DFT results

| Formula | Case | Method | Remark | Result |
|---|---|---|---|---|
| interstitial H near Si₃N₄-covered polar faces of Al₀.₂₅Ga₀.₇₅N | 2.0 Å into the amorphous Si3N4 from interface 2, the N face, (000-1), of Al0.25Ga0.75N against Si3N4, bonded to 1 N at charge +1, bonded to 1 N at charge -1 | TASK | one site in one model; a metastable level in HSE06; includes a wider rearrangement of the stack; the defect moves or rebonds away from this site; the H stays a proton, with its electrons on the stack's own atoms; not converged with the cell's size; the same calculation in HSE06 missed its lab check | 0/-1 trap level above the Al₀.₂₅Ga₀.₇₅N valence band edge 0.82 eV |
| an Al vacancy near the interface of SiO2 on the polar faces of Al0.25Ga0.75N | 3.9 Å into the Al0.25Ga0.75N from interface 2, the N face, (000-1), of Al0.25Ga0.75N against SiO2, at a site bonded to 4 N | HISS | one site in one model; not converged with the cell's size; an unsure charge correction; the same calculation in HSE06 missed its lab check | -2/-3 trap level above the Al₀.₂₅Ga₀.₇₅N valence band edge 2.57 eV |
| interstitial H atom near the interface of Al₂O₃ with Al₀.₂₅Ga₀.₇₅N(0001) | 5.0 Å into the Al0.25Ga0.75N from interface 2, the N face, (000-1), of Al0.25Ga0.75N against Al2O3, bonded to 1 N at charge +1, bonded to 2 Al + 1 Ga at charge -1 | DFT (r2SCAN) | one site in one model; the same calculation in HSE06 missed its lab check | +1/-1 trap level above the Al₀.₂₅Ga₀.₇₅N valence band edge 2.55 eV |